Computed values

Compound	Symmetry	Functional	Effective mass of electrons [m_e]
TlSe-type TlInS2	-	r²SCAN+rVV10	0.41
Li2BaSiSe4	I-42m	r²SCAN+rVV10	0.41
ReAlSi	Fmm2	DFT-r2SCAN	0.50
Na2SiO3	Cmc21	DFT-r2SCAN	0.49